DFT results

formula	symmetry	system	functional	remark	result
KAlP₄O₁₂	C2/m	p-type transport	r²SCAN+SOC	The holes are so heavy that they may hop rather than move in bands, which the calculation assumes	Seebeck coefficient at 600 K (doping 1e+18 per cm³) 747 μV/K; Seebeck coefficient at 600 K (doping 1e+19 per cm³) 548 μV/K; Seebeck coefficient at 600 K (doping 1e+20 per cm³) 350 μV/K; Seebeck coefficient at 600 K (doping 1e+21 per cm³) 151 μV/K
magnesium fluorotitanate (MgTiF₆)	R3̄	electrons as charge carriers	HSE06+SOC	The electrons are so heavy that they may hop rather than move in bands, which the calculation assumes	Seebeck coefficient at 600 K (doping 1e+18 per cm³) -931 μV/K; Seebeck coefficient at 600 K (doping 1e+19 per cm³) -733 μV/K; Seebeck coefficient at 600 K (doping 1e+20 per cm³) -534 μV/K; Seebeck coefficient at 600 K (doping 1e+21 per cm³) -335 μV/K
GeP7	P21/c	holes	r²SCAN+SOC	The undoped crystal's own electrons and holes change the coefficient by 10 μV/K or more up to 10¹⁹ per cm³ at 900 K, and the second set's often at heavier doping and lower temperature too. Those values hang on the gap, and on giving electrons and holes the same relaxation time. r2SCAN usually makes a gap too narrow. HSE06 gives these bands a gap of 1.12 eV	Seebeck coefficient at 600 K (doping 1e+18 per cm³) 539 μV/K; Seebeck coefficient at 600 K (doping 1e+19 per cm³) 346 μV/K; Seebeck coefficient at 600 K (doping 1e+20 per cm³) 164 μV/K; Seebeck coefficient at 600 K (doping 1e+21 per cm³) 43 μV/K
YGaF6	Fm-3m	holes	r²SCAN+SOC	-	Seebeck coefficient at 600 K (doping 1e+18 per cm³) 880 μV/K; Seebeck coefficient at 600 K (doping 1e+19 per cm³) 682 μV/K; Seebeck coefficient at 600 K (doping 1e+20 per cm³) 484 μV/K; Seebeck coefficient at 600 K (doping 1e+21 per cm³) 285 μV/K
CdZnS₂	P4̄m2	p-type transport	HSE06+SOC	-	Seebeck coefficient at 600 K (doping 1e+18 per cm³) 651 μV/K; Seebeck coefficient at 600 K (doping 1e+19 per cm³) 454 μV/K; Seebeck coefficient at 600 K (doping 1e+20 per cm³) 264 μV/K; Seebeck coefficient at 600 K (doping 1e+21 per cm³) 120 μV/K
Ba2SrTeO6	R-3	holes	r²SCAN+SOC	-	Seebeck coefficient at 600 K (doping 1e+18 per cm³) 848 μV/K; Seebeck coefficient at 600 K (doping 1e+19 per cm³) 650 μV/K; Seebeck coefficient at 600 K (doping 1e+20 per cm³) 452 μV/K; Seebeck coefficient at 600 K (doping 1e+21 per cm³) 254 μV/K
Bi₂In₄S₉	P2₁/m	electrons as charge carriers	r²SCAN+SOC	-	Seebeck coefficient at 600 K (doping 1e+18 per cm³) -620 μV/K; Seebeck coefficient at 600 K (doping 1e+19 per cm³) -422 μV/K; Seebeck coefficient at 600 K (doping 1e+20 per cm³) -224 μV/K; Seebeck coefficient at 600 K (doping 1e+21 per cm³) -42 μV/K
InSeF	C2/m	p-type transport	HSE06+SOC	-	Seebeck coefficient at 600 K (doping 1e+18 per cm³) 656 μV/K; Seebeck coefficient at 600 K (doping 1e+19 per cm³) 458 μV/K; Seebeck coefficient at 600 K (doping 1e+20 per cm³) 264 μV/K; Seebeck coefficient at 600 K (doping 1e+21 per cm³) 85 μV/K
calcium scandium oxide (CaSc₂O₄)	Cmcm	electrons as charge carriers	r²SCAN+SOC	-	Seebeck coefficient at 600 K (doping 1e+18 per cm³) -583 μV/K; Seebeck coefficient at 600 K (doping 1e+19 per cm³) -386 μV/K; Seebeck coefficient at 600 K (doping 1e+20 per cm³) -197 μV/K; Seebeck coefficient at 600 K (doping 1e+21 per cm³) -64 μV/K
iridium(III) fluoride (IrF₃)	R3̄c	p-type transport	HSE06+SOC	-	Seebeck coefficient at 600 K (doping 1e+18 per cm³) 798 μV/K; Seebeck coefficient at 600 K (doping 1e+19 per cm³) 600 μV/K; Seebeck coefficient at 600 K (doping 1e+20 per cm³) 403 μV/K; Seebeck coefficient at 600 K (doping 1e+21 per cm³) 217 μV/K
Cu2MgSiSe2S2	Fmm2	electrons	r²SCAN+SOC	-	Seebeck coefficient at 600 K (doping 1e+18 per cm³) -405 μV/K; Seebeck coefficient at 600 K (doping 1e+19 per cm³) -216 μV/K; Seebeck coefficient at 600 K (doping 1e+20 per cm³) -93 μV/K
Cu2ZnO4	I41/amd	electrons	r²SCAN+SOC	The undoped crystal's own electrons and holes change the coefficient by 10 μV/K or more up to 10¹⁹ per cm³ at 600 K and up to 10²⁰ at 900 K, and the second set's often at heavier doping and lower temperature too. Those values hang on the gap, and on giving electrons and holes the same relaxation time. r2SCAN usually makes a gap too narrow. HSE06 gives these bands a gap of 2.26 eV	Seebeck coefficient at 600 K (doping 1e+18 per cm³) -308 μV/K; Seebeck coefficient at 600 K (doping 1e+19 per cm³) -544 μV/K; Seebeck coefficient at 600 K (doping 1e+20 per cm³) -397 μV/K; Seebeck coefficient at 600 K (doping 1e+21 per cm³) -204 μV/K
Sr₃GeS₄	Pmn2₁	electrons as charge carriers	HSE06+SOC	-	Seebeck coefficient at 600 K (doping 1e+18 per cm³) -569 μV/K; Seebeck coefficient at 600 K (doping 1e+19 per cm³) -371 μV/K; Seebeck coefficient at 600 K (doping 1e+20 per cm³) -180 μV/K; Seebeck coefficient at 600 K (doping 1e+21 per cm³) -75 μV/K
YSbF₈	P2₁/m	p-type transport	HSE06+SOC	The holes are so heavy that they may hop rather than move in bands, which the calculation assumes	Seebeck coefficient at 600 K (doping 1e+18 per cm³) 822 μV/K; Seebeck coefficient at 600 K (doping 1e+19 per cm³) 624 μV/K; Seebeck coefficient at 600 K (doping 1e+20 per cm³) 425 μV/K; Seebeck coefficient at 600 K (doping 1e+21 per cm³) 224 μV/K
RbZn(HSeO₃)₂Cl	P2/c	p-type transport	r²SCAN+SOC	The holes are so heavy that they may hop rather than move in bands, which the calculation assumes	Seebeck coefficient at 600 K (doping 1e+18 per cm³) 798 μV/K; Seebeck coefficient at 600 K (doping 1e+19 per cm³) 599 μV/K; Seebeck coefficient at 600 K (doping 1e+20 per cm³) 401 μV/K; Seebeck coefficient at 600 K (doping 1e+21 per cm³) 204 μV/K
PbAs₂O₆	P3̄1m	electrons as charge carriers	r²SCAN+SOC	-	Seebeck coefficient at 600 K (doping 1e+18 per cm³) -458 μV/K; Seebeck coefficient at 600 K (doping 1e+19 per cm³) -264 μV/K; Seebeck coefficient at 600 K (doping 1e+20 per cm³) -101 μV/K
Pd₅InAs	P4/mmm	p-type transport	r²SCAN+SOC	The undoped crystal's own electrons and holes change the coefficient by 10 μV/K or more up to 10²⁰ per cm³ at 300 K, up to 10²¹ at 600 K and up to 10²¹ at 900 K, and the second set's often at heavier doping and lower temperature too. Those values, of which some even have their sign reversed, hang on the overlap, and on giving electrons and holes the same relaxation time. r2SCAN can close a real gap	Seebeck coefficient at 600 K (doping 1e+18 per cm³) -1 μV/K; Seebeck coefficient at 600 K (doping 1e+19 per cm³) -1 μV/K; Seebeck coefficient at 600 K (doping 1e+20 per cm³) 0 μV/K; Seebeck coefficient at 600 K (doping 1e+21 per cm³) 8 μV/K
Ba₈ZrTi₇O₂₄	I4mm	electrons as charge carriers	r²SCAN+SOC	-	Seebeck coefficient at 600 K (doping 1e+18 per cm³) -590 μV/K; Seebeck coefficient at 600 K (doping 1e+19 per cm³) -391 μV/K; Seebeck coefficient at 600 K (doping 1e+20 per cm³) -194 μV/K; Seebeck coefficient at 600 K (doping 1e+21 per cm³) -51 μV/K
BaS₃O₉	P2₁	p-type transport	r²SCAN+SOC	The holes are so heavy that they may hop rather than move in bands, which the calculation assumes	Seebeck coefficient at 600 K (doping 1e+18 per cm³) 798 μV/K; Seebeck coefficient at 600 K (doping 1e+19 per cm³) 599 μV/K; Seebeck coefficient at 600 K (doping 1e+20 per cm³) 400 μV/K; Seebeck coefficient at 600 K (doping 1e+21 per cm³) 194 μV/K
Sr4PdO6	R-3c	holes	HSE06+SOC	-	Seebeck coefficient at 600 K (doping 1e+18 per cm³) 716 μV/K; Seebeck coefficient at 600 K (doping 1e+19 per cm³) 518 μV/K; Seebeck coefficient at 600 K (doping 1e+20 per cm³) 325 μV/K; Seebeck coefficient at 600 K (doping 1e+21 per cm³) 153 μV/K
diindium pentatelluride (In₂Te₅)	C2/m	p-type transport	r²SCAN+SOC	The undoped crystal's own electrons and holes change the coefficient by 10 μV/K or more up to 10¹⁹ per cm³ at 900 K, and the second set's often at heavier doping and lower temperature too. Those values hang on the gap, and on giving electrons and holes the same relaxation time. r2SCAN usually makes a gap too narrow. HSE06 gives these bands a gap of 1.07 eV	Seebeck coefficient at 600 K (doping 1e+18 per cm³) 643 μV/K; Seebeck coefficient at 600 K (doping 1e+19 per cm³) 447 μV/K; Seebeck coefficient at 600 K (doping 1e+20 per cm³) 256 μV/K; Seebeck coefficient at 600 K (doping 1e+21 per cm³) 98 μV/K
sulvanite copper niobium sulfide	-	electrons as charge carriers	HSE06+SOC	-	Seebeck coefficient at 600 K (doping 1e+18 per cm³) -703 μV/K; Seebeck coefficient at 600 K (doping 1e+19 per cm³) -504 μV/K; Seebeck coefficient at 600 K (doping 1e+20 per cm³) -308 μV/K; Seebeck coefficient at 600 K (doping 1e+21 per cm³) -128 μV/K
NaCl-type lanthanum monophosphide	-	electrons as charge carriers	HSE06+SOC	-	Seebeck coefficient at 600 K (doping 1e+18 per cm³) -92 μV/K; Seebeck coefficient at 600 K (doping 1e+19 per cm³) -140 μV/K; Seebeck coefficient at 600 K (doping 1e+20 per cm³) -120 μV/K
boron nitride (BN)	P6₃/mmc	electrons as charge carriers	r²SCAN+SOC	-	Seebeck coefficient at 600 K (doping 1e+18 per cm³) -648 μV/K; Seebeck coefficient at 600 K (doping 1e+19 per cm³) -450 μV/K; Seebeck coefficient at 600 K (doping 1e+20 per cm³) -256 μV/K; Seebeck coefficient at 600 K (doping 1e+21 per cm³) -95 μV/K